## amorphous HfO2 with 6.7 OH per nm², carrying the product of O-H* + WF6 → O-WF5* + HF, reaction WF5* + H2 → WHF4* + HF, 1.19 nm² cell, gas at 10 Pa
transition-state theory on optB88-vdW//r2SCAN+rVV10 results
remark: not checked against measurements; one patch of a glass that a learned potential made; the precursor's own reaction is doubtful
base-10 logarithm of the per-site net rate in s⁻¹ at 150 °C, assuming no competing reactions: -17.5
base-10 logarithm of the per-site net rate in s⁻¹ at 250 °C, assuming no competing reactions: -13.7
base-10 logarithm of the per-site net rate in s⁻¹ at 350 °C, assuming no competing reactions: -11.2
base-10 logarithm of the per-site net rate in s⁻¹ at 450 °C, assuming no competing reactions: -9.4

## amorphous SiO2 with 4.1 OH per nm², reaction O-H* + RuCpEt(CO)2 → O-RuEt(CO)2* + CpH (RuCpEt(CO)2 = dicarbonyl(cyclopentadienyl)(ethyl)ruthenium) at a full inhibitor layer of bis(dimethylamino)dimethylsilane (bound by SiMe2(NMe2)2 + H* → SiC4H12N* + C2H7N; 2.1 per nm²), less one molecule per cell,, 1.45 nm² cell, gas at 10 Pa
transition-state theory on ωB97M-V//r2SCAN+rVV10 results
remark: not checked against measurements; one patch of a glass that a learned potential made; the reference layer relaxed to a lower form; the slab has a lower form; with estimated vibrations
base-10 logarithm of the per-site net rate in s⁻¹ at 150 °C, assuming no competing reactions: -18.7
base-10 logarithm of the per-site net rate in s⁻¹ at 250 °C, assuming no competing reactions: -15.6
base-10 logarithm of the per-site net rate in s⁻¹ at 350 °C, assuming no competing reactions: -13.4

## bare TiN(100) slab, reaction Ru(EtCp)(NC4H4) → Ru(EtCp)* + NC4H4* (Ru(EtCp)(NC4H4) = (ethylcyclopentadienyl)(pyrrolyl)ruthenium) at a full inhibitor layer of acetic acid (bound by AcOH → C2H3O2* + ½ H2; 5.6 per nm²), surface cell area 1.78 nm², p = 10 Pa
transition-state theory on rev-vdW-DF2//r2SCAN+rVV10 results
remark: not checked against measurements; a surface atom is drawn up, over an unknown barrier; from a constrained structure, not a true saddle; its electronic state is in doubt; the final products' energy is unknown; the inhibitors move aside, over an unknown barrier; with estimated vibrations
base-10 logarithm of the per-site net rate in s⁻¹ at 150 °C, assuming no competing reactions: -69.1
base-10 logarithm of the per-site net rate in s⁻¹ at 250 °C, assuming no competing reactions: -56.2
base-10 logarithm of the per-site net rate in s⁻¹ at 350 °C, assuming no competing reactions: -47.3

## bare W(110) slab, reaction [C6H5N]H* + Y(MeCp)3 → [C6H5N]Y(MeCp)2* + MeCpH (Y(MeCp)3 = tris(methylcyclopentadienyl)yttrium) at a full inhibitor layer of aniline (bound by aniline → C6H6N* + ½ H2; 2.7 per nm²), surface cell area 1.48 nm², p = 10 Pa
transition-state theory on r2SCAN+rVV10 results
remark: not checked against measurements; with estimated vibrations
base-10 logarithm of the per-site net rate in s⁻¹ at 150 °C, assuming no competing reactions: -11.1
base-10 logarithm of the per-site net rate in s⁻¹ at 250 °C, assuming no competing reactions: -9.6
base-10 logarithm of the per-site net rate in s⁻¹ at 350 °C, assuming no competing reactions: -8.5